r2SCAN run on (0001)-oriented Mn3Ir surface (space group P6_3/mmc, no. 194), thickness t = 8.1 Å (remark: doubtful: it includes the strain energy of another functional's geometry) finished: surface formation energy = 2.85 J/m^2
PBE run on (100)-oriented Cs2S3 surface (space group Cmc2_1, no. 36), thickness t = 7.8 Å finished: surface formation energy = 0.14 J/m^2
r2SCAN run on (10-10)-oriented MgZn2-type ZrRe2 surface, thickness t = 13.7 Å finished: density of states within about 0.2 eV of the Fermi energy = 0.755 states/eV per atom
r2SCAN run on RuCu2Al6 (space group P-3m1, no. 164), neutral vacant Ru site, 36-atom cell, chemical potentials of the pure elements finished: E_form = 1.52 eV
SevenNet-0 (machine-learned potential) run on orthorhombic tridymite (SiO2) (space group C2221) finished: E_form = -2.84 eV per atom; vs observed: SiO2 (crII): formation enthalpy = -910.7 kJ/mol (298.15 K, crystalline, low-temperature phase)
PBE run on (001)-oriented IrPt2 surface (space group Immm, no. 71), thickness t = 8.3 Å finished: density of states within about 0.2 eV of the Fermi energy = 2.016 states/eV per atom
TPSS run on MnV (space group Pm-3m, no. 221), In atom occupying a vanadium lattice site, 1 of 16 replaced (remark: doubtful: it includes the strain energy of another functional's geometry) finished: ΔE_sub = 2.18 eV
PBEsol run on rock-salt TiC (space group Fm-3m) (remark: doubtful: it includes the strain energy of another functional's geometry) finished: E_form = -0.92 eV per atom; vs observed: formation enthalpy = -184.1 kJ/mol (298.15 K, oxygen bomb calorimetry)
LDA run on ordered W0.5Mo0.5N (space group Pmm2, no. 25), neutral vacant W site, 32-atom supercell finished: density of states within about 0.4 eV of the Fermi energy = 0.435 states/eV per atom
PBE run on lautite (CuAsS) (space group Pnma), (001) surface, 10.9 Å film finished: density of states within about 0.2 eV of the Fermi energy = 0.431 states/eV per atom
revPBE+D3(BJ) run on (100)-oriented KAg2AsO4 surface (space group I-42m, no. 121), thickness t = 14.7 Å finished: ionization potential = 5.12 eV
MACE-MPA-0 (machine-learned potential) run on HfTaNbN3 (space group Cm, no. 8) finished: E_form = -1.32 eV per atom
PBE+D3(BJ) run on WMo3S4Se4 (space group P3m1), P substituting for Se (site 4 of 4), 25% P (remark: doubtful) finished: total spin magnetic moment of the cell = 0.089 Bohr magnetons, maximum site-projected spin moment = 0.031 Bohr magnetons
PBEsol run on ZnCd2F2Br4 (space group I4/mmm) finished: static dielectric constant ε0 = 15.9
LDA run on MgCdSe2 (space group P3m1), (11-20) surface, 6.5 Å film (remark: doubtful: it includes the strain energy of another functional's geometry) finished: surface formation energy = 0.48 J/m^2
rSCAN run on wurtzite AlP (space group P63mc) (remark: doubtful: it includes the strain energy of another functional's geometry) finished: E_form = -0.76 eV per atom; vs observed: AlP (zinc blende, F-43m): formation enthalpy = -167 kJ/mol, or -0.865 eV/atom (298 K)
r²SCAN+rVV10 run on In2PSb (space group P3m1), (11-20) surface, 8.9 Å film (remark: doubtful: it includes the strain energy of another functional's geometry) finished: surface formation energy = 0.49 J/m^2
r²SCAN+D3(BJ) run on vacancy-ordered double perovskite Cs2PbCl6 (space group Fm-3m), Sb substituting for Pb, 1 in 4 (remark: doubtful: it includes the strain energy of another functional's geometry) finished: ΔE_sub = -0.11 eV
r2SCAN run on (110)-oriented Ti2ZnSn surface (space group Pmmm, no. 47), thickness t = 11.8 Å finished: surface formation energy = 1.34 J/m^2
PBEsol run on (010)-oriented TiNbGe2 surface (space group Cmmm, no. 65), thickness t = 4.7 Å finished: surface formation energy = 1.15 J/m^2
r²SCAN+D3(BJ) run on Cs2AgInCl6 double perovskite (remark: doubtful: it includes the strain energy of another functional's geometry) finished: E_form = -1.72 eV per atom
PBE run on Sc3InAl2Sb6 (space group P4mm, no. 99), neutral Al antisite on the In site, 48-atom cell, chemical potentials of the pure elements finished: E_form = -0.16 eV
PBE+D3 run on (110)-oriented CsCl-type LiPb surface, thickness t = 14.9 Å (remark: doubtful: it includes the strain energy of another functional's geometry) finished: surface formation energy = 0.68 J/m^2
RPBE+U run on TiO2 (space group Pnma), V substituting for Ti, 1 in 8 finished: total spin magnetic moment of the cell = 1 Bohr magnetons, maximum site-projected spin moment = 1.012 Bohr magnetons